Calculated properties

4H-polytype SiC, (0001) surface with bilayer steps, remaining dangling bonds terminated by H, reaction SiCl2(g) → SiCl2* (addition to dangling bonds; the Si atom bridges the two sites) at two neighbouring atoms of a step's edge (bare C and bare C), 2.62 nm² cell by r²SCAN+rVV10 (remark: other bonds change too) → Si-C distance at the transition state (a bond that the reaction forms, shorter of two) 1.87 Å, Si-C distance at the transition state (a bond that the reaction forms, longer of two) 2.82 Å, lower bound on the transition state's imaginary frequency 64 cm-1
one Cu atom adsorbed on the Ir(111) slab with an applied equibiaxial tensile strain of 3% by RPBE (remark: the same calculation in r2SCAN+rVV10 missed its lab check on metal adatoms) → adsorption energy from the free atom (negative if bound) -2.863 eV
wurtzite CdSe in P63mc, Fe on Cd's site by r²SCAN+rVV10 with HSE06 band edges (remark: this method missed its lab check) → highest stable charge 1 e, lowest stable charge 0.00 e
ordered In₀.₁₂₅Al₀.₈₇₅N in Cm, Er incorporated on the In sublattice, ordered alloy by HSE06 → highest stable charge 1 e, lowest stable charge 0.00 e
gas-phase reaction InMe2(GeH3) → InMe2 + GeH3 by CCSD(T)//PBE0-D3(BJ) (remark: not checked against measurements) → bond dissociation enthalpy at 298 K 258.1 kJ/mol
ZnTe in #216, intrinsic-type stacking fault on the (111) plane, under 3% compressive strain along the plane's normal, counting the work against that constant stress, repeated every 48 Å by r2SCAN (remark: not checked against measurements; a shift away from the gap comes only from the repetition) → calculated band gap narrowing 0.023 eV, valence band edge relative to the perfect crystal's -0.010 eV, conduction band edge relative to the perfect crystal's -0.034 eV
otherwise hydrogen-covered germanium (110) surface, reaction GeH4(g) → GeH3* + H* (dissociative adsorption) at two bonded surface atoms (bare Ge and bare Ge), 1.36 nm² cell by transition-state theory on HSE06-D3(BJ)//r²SCAN+rVV10 with a ωB97M-V cluster correction (remark: r2SCAN+rVV10 missed its lab check on barriers) → log10 of the rate of crossing the barrier in s⁻¹ (from the gas at 1 Torr, per free site, 300 °C) -2.6, log10 of the rate of crossing the barrier in s⁻¹ (from the gas at 1 Torr, per free site, 400 °C) -1.7, log10 of the rate of crossing the barrier in s⁻¹ (from the gas at 1 Torr, per free site, 500 °C) -1.1, log10 of the rate constant of crossing the barrier in s⁻¹ (from the adsorbed state, 300 °C) 3.7, log10 of the rate constant of crossing the barrier in s⁻¹ (from the adsorbed state, 400 °C) 4.9, log10 of the rate constant of crossing the barrier in s⁻¹ (from the adsorbed state, 500 °C) 5.8
clean GaN(10-10), reaction Mg(C5H5)2(g) → MgC5H5* + C5H5* (dissociative adsorption; MgC5H5 goes to the N atom and C5H5 to the Ga atom) at two top atoms that surface each other across a trough (bare Ga and bare N), 1.32 nm² cell by rev-vdW-DF2//r²SCAN+rVV10 (remark: r2SCAN+rVV10 missed its lab check on barriers; a higher saddle may lie on the way; a lower path may exist; crowded by its periodic images; the saddle covers only a later part of the step) → activation barrier (from the start of the path) 0.40 eV, transition-state energy (relative to the separated reactants) -2.07 eV, reverse barrier 0.16 eV